Computed values

SrNb6Sn6 (P6/mmm) by DFT (r2SCAN) → DOS at E_F 0.45 per eV per atom
Rh3Al5 (Cmmm, #65) by DFT (r2SCAN) → L* value 73, colour parameter a* 1, CIE 1976 b* coordinate 1, C*_ab 1
La2YScBi4 (P2/m, #10) by r2SCAN+rVV10 → shear modulus 32.3 GPa, Young's modulus (Y) 81.7 GPa, ν 0.26, density 7.95 g/cc, B 57.3 GPa, universal anisotropy index A^U 1.4
CuAuSb3 (P-6c2, #188) by DFT (r2SCAN) → average QTAIM charge of Cu -0.07 e, average QTAIM charge of Au -0.44 e, average QTAIM charge of Sb 0.17 e
BiScS2 (P1) by r2SCAN+rVV10 → formation energy -1.43 eV per atom
C18H4N2O4 (P2_1/c, #14) by r2SCAN+rVV10 → b-axis hole effective mass 4.3 m_0, effective mass of holes at 5° to the c-axis 9.7 m_0, effective mass of holes at 5° to the bc-plane normal 36 m_0
In2Sn2S5 (C2/m) by hybrid DFT (HSE06) → calculated electronic band gap 0.85 eV
RaSr4Cl10 (R-3m, #166) by r2SCAN+rVV10 → average Bader volume of Ra 29.5 Å^3, average Bader volume of Sr 18.8 Å^3, average Bader volume of Cl 32.2 Å^3
C13H14ClN3O3 (P-1, #2) by r2SCAN+rVV10 → average Bader volume of C 9.7 Å^3, average Bader volume of H 4.4 Å^3, average Bader volume of O 18.2 Å^3, average Bader volume of N 13.2 Å^3, average Bader volume of Cl 28.1 Å^3
Mg3Au2 (I4/mmm, #139) by DFT (r2SCAN) → number of electrons in occupied 5d states per Au atom 9.8, E_F-referenced center of mass of the occupied Au 5d partial DOS -5.13 eV
BaMgPt (P4/nmm, #129) by DFT (r2SCAN) → Re(ε) at 633 nm -5.4, imaginary relative permittivity (2nk) at 633 nm 12
InSb2Te (P4/mmm, #123) by r2SCAN+rVV10 → width of the energy range where the principal components of Re ε differ in sign 0.00 eV, average interband ε₂ between 800 and 2500 nm 22